Calculated properties

| compound | space group | system | theory | remark | E_form [eV] |
|---|---|---|---|---|---|
| lead metastannate | Cmcm | neutral O monovacancy (V_O) (site 2 of 2), 30-atom cell, chemical potentials of the pure elements | PBEsol+D3(BJ) | doubtful: it includes the strain energy of another functional's geometry | 3.81 |